Calculated properties

crystal	symmetry	method	result
C9H21AuBr5P	Cc	r²SCAN+rVV10	E_f -0.21 eV per atom
CoAuO2	P63/mmc	r²SCAN+U shifted to the HSE06 gap	calculated absorption edge offset above E_g 0.90 eV; energy at which direct absorption first reaches 10 per micrometre 2.32 eV; direct-transition absorption coefficient α(589 nm) 0.00 per μm; ideal solar cell efficiency η (thickness L = 0.5 μm, direct absorption) 8.7 %
Ag2SnTe3	Fdd2	r²SCAN+rVV10	⟨V_Bader⟩(Ag) 25.3 Å³; ⟨V_Bader⟩(Sn) 26.8 Å³; ⟨V_Bader⟩(Te) 39.9 Å³
Rb2NaPaTe4	P2/m	r²SCAN+rVV10	average volume per atom 37.8 Å³/atom